First-principles data

[SevenNet-l3i5 (machine-learned potential)] BaSrTaNbO6 (F-43m) (remark: doubtful: the cell and its end members may not have kept one structure): energy of mixing from Ba2TaNbO6 and Sr2TaNbO6 in the Fm-3m structure = 3.393 meV/atom